Simulation summary

According to MACE-MPA-0 (machine-learned potential), cadmium silicon phosphide in P-4m2, No. 115 (at 2 GPa) has a lowest zone-center optical phonon frequency (negative if imaginary) of 70.49 cm⁻¹.

At the r²SCAN+D4 level, CsCaH3 in Pm-3m shows a lowest zone-center optical phonon frequency (negative if imaginary) of 117.5 cm⁻¹, a relative permittivity εr (electronic contribution, averaged over directions) of 3.239, a mean long-wavelength refractive index of 1.800 and an optical birefringence (extraordinary minus ordinary) of 0.000.

According to SevenNet-0 (machine-learned potential), SrMgCl4 in Cmc2_1, No. 36 has a lowest zone-center optical phonon frequency (negative if imaginary) of 37.45 cm⁻¹.

At the PBEsol level, β-germanium(IV) nitride (ε_biax = +1.5% in the (0001) plane, all other strains zero) shows a lowest zone-center optical phonon frequency (negative if imaginary) of 105.3 cm⁻¹ and a relative permittivity εr (electronic contribution, averaged over directions) of 5.338.